DFT results

At the r²SCAN level, Rb2Be2Si6O15 in Cmc21, no. 36 shows a mean Bader basin volume (Rb) of 25.0 Å³, a mean Bader basin volume (Be) of 1.4 Å³, a mean Bader basin volume (Si) of 2.8 Å³ and a mean Bader basin volume (O) of 17.3 Å³.